DFT (r2SCAN) run on BiCu3Fe4O12 (Im-3) finished: maximum local magnetic moment = 3.37 μ_B, FM stabilisation energy against the most favourable competing order = 18 meV per magnetic atom
r2SCAN+rVV10 run on RuSF2 (P21) finished: maximum local magnetic moment = 1.07 μ_B, μ_0M = 0.00 T, FM stabilisation energy against the most favourable competing order = -7.7 meV per magnetic atom